Relaxed structures from a DFT study of an O vacancy near the interface of Al2O3 on Ge(001)

They can include metastable forms and reference structures, such as a clean host or a free molecule. Learned potentials proposed many of the starting structures, and made any amorphous part.

A periodic cell (Al52Ge96H4O89, charge -1, net moment 1 μB), relaxed in r2SCAN:
241
Lattice="11.3521 0 0 0 11.3521 0 0.9681 0.4424 29.8057" pbc="T T T"
O 8.519 8.747 0.072
Ge 5.016 10.579 0.411
Ge 2.057 1.964 0.515
Ge 4.395 4.237 0.483
Ge 7.471 1.425 0.679
Ge 10.582 4.883 0.726
Ge 1.067 6.541 0.811
Ge 7.454 7.447 0.829
Ge 9.874 9.709 0.876
Ge 3.343 0.317 1.881
Ge 5.964 2.931 1.913
Ge 0.279 3.03 1.904
Ge 3.062 5.733 1.96
Ge 5.815 8.799 1.966
Ge 8.833 5.85 2.096
Ge 0.225 8.465 2.076
Ge 8.756 0.061 2.184
Ge 1.738 10.119 3.214
Ge 4.449 7.254 3.328
Ge 10.264 1.552 3.381
Ge 7.321 4.406 3.365
Ge 4.617 1.592 3.496
Ge 1.736 4.297 3.461
Ge 7.313 9.997 3.536
Ge 10.167 7.224 3.622
Ge 0.334 0.122 4.764
Ge 8.773 2.964 4.778
Ge 5.907 5.843 4.774
Ge 3.057 8.673 4.758
Ge 5.953 0.12 4.908
Ge 3.134 2.934 4.902
Ge 0.288 5.734 4.872
Ge 8.744 8.638 4.97
Ge 1.67 7.233 6.238
Ge 4.485 10.04 6.242
Ge 1.7 1.499 6.274
Ge 7.386 1.554 6.272
Ge 10.185 4.344 6.254
Ge 4.531 4.417 6.253
Ge 7.313 7.187 6.296
Ge 10.223 10.098 6.25
Ge 8.798 0.136 7.689
Ge 11.593 2.918 7.662
Ge 5.936 2.971 7.67
Ge 3.091 5.812 7.664
Ge 8.763 5.762 7.67
Ge 5.897 8.632 7.672
Ge 11.59 8.629 7.665
Ge 3.095 11.434 7.691
Ge 4.508 1.525 9.094
Ge 10.193 1.538 9.126
Ge 1.665 4.35 9.069
Ge 7.365 4.356 9.101
Ge 4.494 7.224 9.093
Ge 10.167 7.195 9.096
Ge 1.655 10.035 9.088
Ge 7.336 10.052 9.083
Ge 3.038 2.898 10.515
Ge 8.753 2.936 10.538
Ge 11.592 5.746 10.5
Ge 5.928 5.792 10.461
Ge 3.053 8.615 10.496
Ge 8.733 8.616 10.507
Ge 5.929 11.474 10.528
Ge 11.621 11.468 10.508
Ge 4.506 4.359 11.825
Ge 1.657 7.18 11.909
Ge 7.298 7.187 11.937
Ge 4.427 10.065 11.901
Ge 10.174 10.064 11.874
Ge 1.627 1.489 12.03
Ge 7.344 1.533 11.986
Ge 10.214 4.298 11.958
Ge 5.846 2.989 13.322
Ge 3.088 5.704 13.263
Ge 8.763 5.732 13.298
Ge 5.803 8.627 13.289
Ge 11.591 8.647 13.261
Ge 8.834 11.469 13.36
Ge 11.512 2.83 13.507
Ge 3.049 11.407 13.454
Ge 10.152 7.247 14.637
Ge 7.236 10.093 14.594
Ge 1.816 4.217 14.735
Ge 4.424 7.151 14.732
Ge 4.473 1.565 14.801
Ge 7.407 4.276 14.755
Ge 1.462 10.023 14.887
Ge 10.024 1.462 15.12
Ge 11.738 5.847 15.824
Ge 8.502 8.549 15.945
Ge 6.329 0.527 15.958
Ge 6.227 6.022 15.974
Ge 2.749 8.34 16.118
Ge 7.945 2.424 16.341
Ge 2.814 2.543 16.351
Ge 10.962 10.797 16.462
O 7.44 7.229 16.656
O 1.434 7.074 16.833
H 11.003 5.2 17.016
O 9.128 9.47 17.326
H 5.876 11.449 17.341
O 6.432 3.148 17.396
O 3.598 9.064 17.441
O 3.625 3.544 17.725
O 5.777 5.839 17.722
O 8.761 2.312 18.043
O 11.616 10.849 18.075
O 6.514 9.151 18.189
Al 5.264 4.21 18.41
Al 6.61 7.329 18.523
Al 1.969 3.333 18.629
Al 1.007 6.783 18.591
Al 4.801 9.176 18.657
O 1.771 5.177 18.878
Al 7.102 2.424 18.971
O 11.52 3.1 18.975
Al 8.35 9.356 18.969
O 5.812 1.314 19.252
O 10.774 6.21 19.339
O 1.315 8.302 19.296
O 8.155 7.559 19.371
Al 11.713 9.742 19.448
Al 9.943 2.233 19.493
O 5.091 7.695 19.581
O 6.661 3.958 19.75
O 10.057 9.146 19.831
O 4.42 4.81 19.867
O 4.482 10.406 19.897
O 7.738 10.659 20.031
Al 11.256 4.603 20.059
Al 6.052 11.302 20.206
O 8.163 1.887 20.334
O 2.535 3.099 20.299
Al 9.792 7.424 20.322
Al 2.779 4.998 20.419
O 10.318 0.708 20.541
O 9.828 3.732 20.665
O 1.389 10.715 20.7
Al 5.677 4.435 21.148
Al 3.135 10.498 21.074
O 3.026 6.614 21.18
Al 8.596 0.322 21.323
O 1.088 5.036 21.324
Al 4.599 7.534 21.287
Al 8.451 3.125 21.583
Al 11.658 0.466 21.659
O 5.702 6.133 21.717
O 11.181 7.429 21.723
O 8.804 6.969 21.816
Al 2.771 2.415 21.901
Al 1.423 6.694 21.94
O 3.482 0.673 22.013
O 3.557 9.034 22.01
O 6.284 11.51 21.99
O 4.631 3.303 22.093
O 6.271 8.518 22.112
O 1.007 1.915 22.342
O 7.327 4.223 22.347
Al 7.111 6.985 22.293
O 8.855 1.676 22.565
O 8.532 10.347 22.665
Al 4.937 0.611 23.065
Al 10.064 7.12 23.057
Al 6.787 9.887 23.103
O 11.296 10.907 23.159
O 2.618 3.271 23.521
O 1.698 6.793 23.615
Al 4.343 3.467 23.834
Al 3.874 9.086 23.767
O 5.139 10.39 23.882
O 7.432 6.451 23.961
Al 9.78 10.261 23.971
Al 0.932 2.707 24.065
Al 7.151 4.593 24.101
O 10.398 5.794 24.231
O 10.014 8.467 24.186
O 4.852 1.827 24.329
Al 8.89 1.842 24.277
O 10.319 2.901 24.437
O 4.46 7.609 24.38
O 5.345 4.785 24.536
O 7.397 2.764 24.575
O 2.607 10.032 24.647
Al 1.066 10.927 24.57
Al 12.143 5.944 24.729
O 7.165 9.128 24.833
O 9.041 11.576 24.997
O 1.34 1.246 25.071
O 0.897 4.257 25.186
Al 9.955 4.409 25.395
Al 4.923 6.354 25.438
Al 7.669 7.479 25.379
O 11.233 10.077 25.589
O 8.178 4.716 25.68
Al 10.734 8.266 25.948
Al 5.19 1.468 26.07
O 12.023 6.981 26.16
O 6.595 11.735 26.19
Al 7.32 3.244 26.332
Al 6.438 9.976 26.27
O 9.067 7.64 26.421
Al 3.259 10.149 26.374
O 3.738 0.58 26.477
O 6.36 6.893 26.47
O 2.778 3.101 26.666
O 3.784 5.884 26.712
Al 8.408 11.682 26.741
Al 2.142 1.444 26.791
O 5.671 2.984 26.822
O 8.521 2.152 26.931
Al 0.928 3.844 26.964
O 2.769 8.509 26.966
O 4.895 9.596 26.95
O 10.467 4.061 27.052
O 1.705 10.97 27.235
Al 2.153 6.837 27.275
O 7.932 9.96 27.325
Al 11.277 10.578 27.445
O 11.948 2.175 27.503
Al 3.481 4.356 27.615
O 9.998 11.748 27.584
O 10.728 8.914 27.664
Al 10.151 2.282 27.778
O 1.792 5.093 27.87
Al 8.997 8.667 27.96
Al 6.405 6.823 28.278
Al 3.89 8.61 28.439
O 6.235 5.187 28.87
O 8.008 7.451 28.896
H 5.55 10.536 28.86
O 2.622 1.358 28.973
O 2.555 7.329 28.977
Al 2.142 11.037 29.006
O 5.259 7.79 29.069
H 10.972 5.066 29.155
O 11.777 10.798 29.315
O 9.616 2.603 29.442
O 3.961 3.772 29.358
O 3.31 9.919 29.456
O 7.319 0.749 29.645

A periodic cell (Al52Ge96H4O89, charge +2), relaxed in r2SCAN:
241
Lattice="11.3521 0 0 0 11.3521 0 0.9681 0.4424 29.8057" pbc="T T T"
O 8.524 8.734 0.082
Ge 4.994 10.567 0.377
Ge 2.054 1.958 0.501
Ge 4.394 4.229 0.469
Ge 7.472 1.415 0.66
Ge 10.564 4.861 0.683
Ge 1.052 6.524 0.789
Ge 7.448 7.434 0.811
Ge 9.874 9.699 0.861
Ge 3.329 0.298 1.871
Ge 5.957 2.919 1.914
Ge 0.265 3.021 1.886
Ge 5.793 8.783 1.939
Ge 3.05 5.72 1.952
Ge 8.824 5.826 2.076
Ge 0.225 8.449 2.073
Ge 8.746 0.043 2.183
Ge 1.726 10.103 3.197
Ge 4.435 7.241 3.304
Ge 10.25 1.538 3.359
Ge 1.716 4.288 3.44
Ge 7.313 4.392 3.352
Ge 4.601 1.578 3.476
Ge 7.286 9.983 3.508
Ge 10.148 7.209 3.596
Ge 0.312 0.099 4.76
Ge 8.761 2.948 4.774
Ge 5.885 5.826 4.766
Ge 3.038 8.655 4.751
Ge 5.932 0.105 4.903
Ge 3.11 2.917 4.891
Ge 0.266 5.714 4.864
Ge 8.719 8.618 4.955
Ge 10.167 4.325 6.241
Ge 4.51 4.394 6.236
Ge 1.65 7.21 6.216
Ge 4.463 10.022 6.223
Ge 10.192 10.071 6.236
Ge 1.678 1.482 6.252
Ge 7.368 1.534 6.255
Ge 7.292 7.167 6.278
Ge 5.911 2.947 7.669
Ge 11.576 2.896 7.657
Ge 8.737 5.737 7.663
Ge 3.065 5.788 7.664
Ge 5.867 8.608 7.663
Ge 11.568 8.602 7.663
Ge 3.067 11.413 7.68
Ge 8.766 11.463 7.694
Ge 4.475 1.499 9.076
Ge 10.173 1.514 9.106
Ge 1.649 4.319 9.059
Ge 7.34 4.334 9.087
Ge 4.471 7.2 9.077
Ge 10.147 7.156 9.083
Ge 1.632 10.012 9.069
Ge 7.287 10.027 9.076
Ge 3.021 2.875 10.529
Ge 8.73 2.904 10.528
Ge 11.573 5.71 10.509
Ge 5.898 5.763 10.466
Ge 3.023 8.59 10.495
Ge 8.699 8.586 10.492
Ge 5.867 11.443 10.542
Ge 11.594 11.441 10.504
Ge 4.486 4.335 11.831
Ge 10.15 10.021 11.842
Ge 1.655 7.135 11.894
Ge 7.268 7.166 11.92
Ge 4.358 10.036 11.926
Ge 1.607 1.447 12.018
Ge 7.303 1.511 11.95
Ge 10.195 4.245 11.956
Ge 11.557 8.6 13.238
Ge 5.832 2.953 13.332
Ge 3.059 5.664 13.291
Ge 8.745 5.707 13.285
Ge 5.763 8.594 13.301
Ge 8.772 11.419 13.316
Ge 11.517 2.8 13.526
Ge 2.984 11.391 13.524
Ge 10.166 7.185 14.622
Ge 7.191 10.075 14.589
Ge 7.399 4.264 14.729
Ge 4.401 7.121 14.732
Ge 4.461 1.544 14.823
Ge 1.806 4.178 14.779
Ge 1.375 9.938 14.901
Ge 9.933 1.424 15.036
Ge 11.734 5.814 15.868
Ge 8.525 8.537 15.871
Ge 6.29 0.479 15.994
Ge 6.256 6.032 15.993
Ge 2.739 8.312 16.172
Ge 7.839 2.429 16.414
Ge 2.818 2.501 16.389
O 7.487 7.242 16.63
Ge 10.801 10.781 16.578
O 1.435 7.053 16.851
H 10.977 5.192 17.054
O 9.273 9.593 17.189
O 6.417 3.16 17.394
O 3.66 9.069 17.416
H 5.829 11.444 17.386
O 3.611 3.525 17.742
O 5.818 5.856 17.73
O 8.751 2.309 18.038
O 11.588 10.887 18.098
O 6.588 9.173 18.151
Al 5.255 4.235 18.44
Al 6.648 7.351 18.545
Al 1.03 6.8 18.631
Al 4.859 9.211 18.647
Al 1.974 3.369 18.684
O 1.797 5.2 18.895
Al 7.111 2.443 19.016
O 11.528 3.127 18.984
Al 8.397 9.398 18.963
O 5.835 1.315 19.226
O 10.798 6.232 19.349
O 8.221 7.597 19.315
O 1.347 8.351 19.251
Al 9.956 2.254 19.528
Al 11.746 9.775 19.482
O 5.147 7.735 19.573
O 6.641 3.982 19.731
O 10.082 9.173 19.789
O 4.42 4.845 19.876
O 4.515 10.428 19.885
O 7.769 10.691 20.013
Al 11.267 4.63 20.093
Al 6.076 11.327 20.219
O 2.545 3.132 20.331
Al 9.824 7.453 20.328
O 8.182 1.926 20.358
O 10.332 0.726 20.547
Al 2.791 5.03 20.459
O 9.847 3.752 20.687
O 1.414 10.747 20.701
Al 3.166 10.529 21.076
Al 5.693 4.458 21.167
O 3.041 6.663 21.176
O 1.104 5.079 21.342
Al 4.628 7.572 21.293
Al 8.6 0.338 21.355
Al 8.491 3.139 21.635
Al 11.671 0.491 21.676
O 5.726 6.162 21.701
O 11.199 7.475 21.715
O 8.821 6.995 21.798
Al 2.788 2.432 21.927
O 3.518 0.699 22.007
Al 1.444 6.741 21.959
O 3.585 9.065 22.002
O 6.326 11.549 21.986
O 4.642 3.331 22.101
O 6.296 8.541 22.102
O 7.336 4.24 22.341
Al 7.132 7.005 22.299
O 1.023 1.936 22.351
O 8.887 1.683 22.588
O 8.551 10.353 22.669
Al 4.971 0.636 23.068
Al 10.078 7.137 23.057
Al 6.811 9.891 23.123
O 11.312 10.914 23.158
O 2.633 3.29 23.538
O 1.71 6.83 23.63
Al 4.358 3.485 23.849
Al 3.892 9.109 23.765
O 5.165 10.41 23.872
O 7.459 6.464 23.957
Al 9.799 10.271 23.984
Al 0.944 2.723 24.081
Al 7.167 4.61 24.106
O 10.415 5.806 24.221
O 10.024 8.476 24.189
O 4.869 1.844 24.335
Al 8.907 1.853 24.306
O 10.333 2.917 24.45
O 4.483 7.627 24.365
O 5.363 4.807 24.536
O 7.411 2.782 24.574
O 2.625 10.043 24.648
Al 1.082 10.934 24.57
Al 0.804 5.958 24.731
O 7.176 9.135 24.839
O 9.05 11.581 25.007
O 1.35 1.253 25.073
O 0.908 4.274 25.196
Al 9.97 4.429 25.405
Al 4.932 6.373 25.431
Al 7.684 7.485 25.382
O 11.241 10.087 25.586
O 8.191 4.733 25.687
Al 10.749 8.27 25.951
Al 5.196 1.48 26.078
O 6.602 0.392 26.201
O 12.035 6.985 26.169
Al 7.326 3.261 26.334
Al 6.447 9.985 26.276
O 9.082 7.641 26.421
Al 3.271 10.154 26.375
O 3.748 0.584 26.482
O 6.366 6.908 26.469
O 2.788 3.101 26.663
O 3.795 5.893 26.706
Al 8.414 11.69 26.746
Al 2.15 1.447 26.785
O 5.674 3.003 26.827
O 8.531 2.163 26.927
Al 0.945 3.852 26.972
O 2.785 8.514 26.974
O 4.907 9.604 26.97
O 10.482 4.073 27.065
O 1.711 10.969 27.238
Al 2.169 6.838 27.271
O 7.938 9.966 27.335
Al 11.28 10.589 27.434
O 11.96 2.18 27.509
Al 3.508 4.354 27.597
O 10.001 11.758 27.597
O 10.734 8.926 27.667
Al 10.162 2.292 27.771
O 1.818 5.092 27.887
Al 9.003 8.667 27.946
Al 6.402 6.829 28.271
Al 3.903 8.619 28.445
H 5.544 10.55 28.812
O 6.233 5.19 28.868
O 8.012 7.449 28.889
O 2.63 1.35 28.972
O 2.56 7.336 28.979
Al 2.148 11.028 29.001
H 10.943 5.04 29.116
O 5.266 7.791 29.09
O 11.783 10.801 29.324
O 9.618 2.607 29.446
O 3.971 3.756 29.366
O 3.318 9.921 29.481
O 7.308 0.743 29.654

A periodic cell (Al52Ge96H4O89, charge +2), relaxed in r2SCAN:
241
Lattice="11.3521 0 0 0 11.3521 0 0.9681 0.4424 29.8057" pbc="T T T"
O 8.527 8.735 0.084
Ge 5.003 10.566 0.37
Ge 2.059 1.953 0.495
Ge 4.401 4.225 0.463
Ge 7.479 1.412 0.666
Ge 10.567 4.862 0.672
Ge 1.054 6.523 0.786
Ge 7.453 7.434 0.811
Ge 9.878 9.697 0.862
Ge 3.336 0.294 1.863
Ge 5.962 2.919 1.915
Ge 0.267 3.021 1.872
Ge 3.057 5.721 1.948
Ge 5.8 8.784 1.935
Ge 8.832 5.826 2.071
Ge 0.234 8.451 2.073
Ge 8.754 0.041 2.188
Ge 1.741 10.104 3.188
Ge 7.322 4.394 3.344
Ge 4.444 7.242 3.296
Ge 10.262 1.542 3.35
Ge 1.719 4.285 3.427
Ge 4.603 1.574 3.468
Ge 7.29 9.983 3.506
Ge 10.154 7.21 3.589
Ge 0.331 0.105 4.748
Ge 3.052 8.658 4.745
Ge 8.773 2.954 4.766
Ge 5.898 5.832 4.758
Ge 5.94 0.11 4.9
Ge 3.113 2.916 4.882
Ge 0.276 5.716 4.856
Ge 8.73 8.622 4.951
Ge 7.381 1.542 6.241
Ge 10.177 4.332 6.235
Ge 4.515 4.396 6.208
Ge 1.663 7.213 6.201
Ge 4.476 10.024 6.218
Ge 10.215 10.08 6.212
Ge 1.689 1.482 6.254
Ge 7.304 7.175 6.272
Ge 5.918 2.96 7.645
Ge 3.083 5.788 7.642
Ge 11.582 8.611 7.645
Ge 8.794 0.119 7.668
Ge 11.586 2.907 7.656
Ge 8.752 5.749 7.662
Ge 5.886 8.616 7.664
Ge 3.085 11.413 7.684
Ge 1.665 4.337 9.045
Ge 7.335 10.037 9.049
Ge 4.503 1.511 9.062
Ge 10.176 1.527 9.096
Ge 7.33 4.351 9.065
Ge 4.484 7.19 9.057
Ge 10.165 7.181 9.069
Ge 1.648 10.003 9.062
Ge 3.044 2.891 10.508
Ge 8.707 2.924 10.502
Ge 11.593 5.74 10.493
Ge 5.916 5.784 10.474
Ge 3.04 8.559 10.48
Ge 8.726 8.604 10.499
Ge 11.612 11.449 10.482
Ge 5.939 11.466 10.506
Ge 4.502 4.343 11.827
Ge 4.458 10.005 11.808
Ge 10.168 10.056 11.839
Ge 10.16 4.302 11.879
Ge 1.664 7.137 11.927
Ge 7.296 7.183 11.935
Ge 1.629 1.464 11.977
Ge 7.33 1.533 11.977
Ge 11.571 8.637 13.247
Ge 3.089 5.644 13.326
Ge 8.779 5.743 13.313
Ge 5.807 8.631 13.308
Ge 3.118 11.352 13.339
Ge 8.834 11.465 13.347
Ge 11.428 2.827 13.392
Ge 5.84 2.988 13.361
Ge 7.242 10.127 14.598
Ge 1.655 4.166 14.684
Ge 4.435 7.138 14.743
Ge 10.156 7.275 14.657
Ge 1.587 9.984 14.743
Ge 4.464 1.486 14.761
Ge 7.422 4.293 14.775
Ge 10.066 1.473 15.04
Ge 11.702 5.846 15.859
Ge 6.316 0.529 16.001
Ge 2.445 2.178 16.011
Ge 6.331 6.125 15.986
Ge 8.58 8.677 15.969
Ge 2.752 8.319 16.137
Ge 0.618 0.293 16.308
Ge 7.947 2.433 16.388
O 7.51 7.343 16.617
O 1.458 7.049 16.81
H 10.978 5.228 17.067
O 9.133 9.607 17.313
O 3.581 9.124 17.412
H 5.87 11.548 17.411
O 6.411 3.232 17.48
O 2.809 2.689 17.632
O 5.925 5.982 17.756
O 11.86 11.02 17.939
O 8.735 2.321 18.066
O 6.472 9.259 18.154
Al 5.671 4.44 18.561
Al 1.055 6.785 18.606
Al 6.665 7.51 18.554
Al 4.771 9.227 18.652
Al 1.772 3.329 18.811
O 1.87 5.184 18.824
Al 7.107 2.4 19.024
Al 8.472 9.474 18.956
O 11.387 3.183 19.05
O 1.36 8.36 19.184
O 5.829 1.299 19.27
O 10.798 6.263 19.349
Al 11.815 9.849 19.304
O 8.22 7.699 19.362
Al 9.885 2.259 19.591
O 5.112 7.754 19.578
O 4.483 4.729 19.784
O 10.169 9.252 19.764
O 6.821 3.993 19.866
O 4.472 10.434 19.906
O 7.768 10.681 20.053
Al 11.132 4.683 20.174
Al 6.065 11.28 20.224
Al 9.862 7.543 20.327
O 8.167 1.89 20.373
O 2.515 3.161 20.383
Al 2.836 5.009 20.389
O 10.317 0.739 20.569
O 1.411 10.763 20.658
O 9.759 3.777 20.772
Al 3.139 10.534 21.088
Al 5.709 4.432 21.231
O 3.078 6.614 21.154
O 1.085 5.102 21.285
Al 4.638 7.583 21.297
Al 8.592 0.321 21.378
Al 11.667 0.462 21.668
Al 8.391 3.127 21.651
O 5.739 6.156 21.662
O 11.222 7.492 21.718
O 8.838 7.019 21.795
Al 1.467 6.729 21.933
O 3.488 0.696 22.04
Al 2.758 2.43 21.958
O 3.553 9.051 22.009
O 6.291 11.511 22.004
O 4.597 3.356 22.119
O 6.272 8.526 22.117
Al 7.142 7 22.289
O 0.998 1.918 22.363
O 7.265 4.213 22.412
O 8.813 1.678 22.609
O 8.539 10.342 22.69
Al 4.945 0.615 23.088
Al 10.095 7.142 23.052
Al 6.791 9.887 23.129
O 11.303 10.9 23.16
O 2.605 3.275 23.568
O 1.728 6.785 23.609
Al 3.87 9.095 23.77
Al 4.329 3.485 23.874
O 5.142 10.394 23.898
O 7.447 6.456 23.956
Al 9.79 10.266 23.999
Al 0.912 2.706 24.092
Al 7.145 4.609 24.16
O 10.413 5.802 24.217
O 10.026 8.47 24.195
O 4.866 1.845 24.339
Al 8.882 1.849 24.321
O 4.467 7.619 24.369
O 10.313 2.905 24.461
O 7.399 2.78 24.629
O 5.339 4.804 24.562
Al 1.07 10.927 24.573
Al 0.804 5.946 24.722
O 2.608 10.032 24.653
O 7.17 9.132 24.845
O 9.044 11.58 25.025
O 1.331 1.241 25.085
O 0.88 4.265 25.206
Al 9.971 4.425 25.414
Al 4.922 6.376 25.442
Al 7.681 7.482 25.379
O 11.231 10.082 25.593
O 8.187 4.738 25.718
Al 10.748 8.263 25.952
Al 5.195 1.481 26.083
O 6.596 0.39 26.214
O 12.04 6.981 26.158
Al 6.442 9.982 26.28
Al 7.323 3.262 26.381
O 9.079 7.638 26.421
Al 3.268 10.15 26.374
O 3.744 0.58 26.476
O 6.362 6.908 26.47
O 2.783 3.098 26.655
O 3.793 5.891 26.718
Al 2.146 1.441 26.787
O 5.659 3.005 26.85
Al 8.409 11.688 26.765
O 8.516 2.157 26.979
Al 0.939 3.847 26.98
O 2.786 8.508 26.972
O 4.904 9.602 26.979
O 10.475 4.063 27.078
O 1.711 10.962 27.24
Al 2.169 6.832 27.271
O 7.934 9.962 27.342
Al 11.279 10.581 27.438
O 11.962 2.176 27.522
Al 3.512 4.343 27.594
O 10.003 11.752 27.606
O 10.736 8.916 27.671
Al 10.164 2.285 27.788
O 1.818 5.086 27.889
Al 9.003 8.663 27.945
Al 6.405 6.826 28.272
Al 3.907 8.616 28.442
H 5.548 10.549 28.806
O 6.245 5.185 28.865
O 8.015 7.447 28.89
O 2.639 1.344 28.966
O 2.559 7.335 28.977
Al 2.152 11.023 29.001
H 10.941 5.047 29.106
O 5.266 7.782 29.091
O 11.787 10.798 29.326
O 3.976 3.752 29.363
O 9.639 2.603 29.469
O 3.322 9.916 29.482
O 7.319 0.741 29.653
